Calculated properties

DFT-r2SCAN gives Ga1 Rb1 Se2 in I4/mcm a calculated density of 4.56 g/cm3 and a cohesive energy (E_coh) of 3.26 eV per atom.